DFT results

Q: What does r2SCAN+rVV10 give for S2Sb2Se (R-3m)?
A: The field gradient Vzz (Sb) is -0.64 ×10²¹ V/m², the field gradient's asymmetry (Sb) is 0.00, the quadrupole coupling size (Sb) is 8.39 MHz, the highest NQR line (Sb) is 2.52 MHz, the field gradient Vzz (Se) is 12.6 ×10²¹ V/m² and the field gradient's asymmetry (Se) is 0.00.

Task: estimate the DFT-r2SCAN result for AuO4Te (C2/m).
Answer: elastic constant (C46) 31.7 GPa

Task: estimate the DFT-r2SCAN result for CoMn2Pd (P4/mmm).
Answer: resistivity times mean free path along worst axis 18.9 ×10⁻¹⁶ Ω m² and spin polarisation of current 42 %

Task: estimate the DFT-r2SCAN result for AuLa2Zn (Pmma).
Answer: absorption of a small sphere in water (400 to 700 nm) 25 μm²/μm³ and absorption of a small sphere in water (700 to 1350 nm) 5.9 μm²/μm³